formula	space group	method	remark	result
Na3La2UTe6	C2/m, No. 12	HSE	-	calculated least direct gap 1.38 eV
barium trimolybdate (BaMo3O10)	P21/c, No. 14	HSE	-	calculated least direct gap 3.81 eV; calculated band gap with spin-orbit coupling 3.77 eV
NaBa2NpO6	C2/m, No. 12	HSE	-	calculated least direct gap 3.08 eV; calculated band gap with spin-orbit coupling 2.76 eV; calculated least direct gap with spin-orbit coupling 2.76 eV
Cs2Er2PaS6	C2/m, No. 12	HSE	4f levels left out	calculated least direct gap 1.96 eV